{"formula": "α-cristobalite SiO2(101) with 4.9 single silanols per nm²", "case": "reaction O-Cu(dmap)* + H2 → O-CuH* + Hdmap (co-reactant's ligand exchange; following O-H* + Cu(dmap)2 → O-Cu(dmap)* + Hdmap; the grafted Cu is bonded to one O and one OH of the surface; dmap = 1-dimethylamino-2-propoxo), 1.63 nm² cell", "xc": "r²SCAN+rVV10", "remark": "not checked against measurements; the reference surface relaxed to a lower form", "adsorption energy before reaction (negative if bound) [eV]": -0.06, "energy of reaction between isolated reactants and isolated products [eV]": 2.01, "reaction energy from separated reactants to adsorbed products, before desorption [eV]": 0.39, "E_des of the gaseous product [eV]": 1.61}